DFT results

Ti3CoZn2 [P4/mmm]
functional: DFT (r2SCAN)
magnitude of CQ(Zn): 3.43 MHz
highest-frequency Zn NQR line: 1.03 MHz

RbCu2TaSe4 [Ama2]
functional: r2SCAN+rVV10
Pugh's ratio B/G: 2.16
longitudinal speed of sound: 2.74 km s⁻¹
transverse wave speed cT: 1.46 km s⁻¹
average speed of sound: 1.64 km s⁻¹
Debye temperature: 164 K
κ_min: 0.36 W/m-K

La2YScS6 [P21/c]
functional: DFT (r2SCAN)
conduction-band effective mass along b: 0.97 m_e
electron effective mass in a direction tilted 7 degrees from the perpendicular to the ab plane: 1.6 m_e
electron effective mass at 7° from the a axis: 3.1 m_e

CsAgThS3 [Cmcm]
functional: hybrid DFT (HSE06)
calculated VBM–CBM gap: 3.32 eV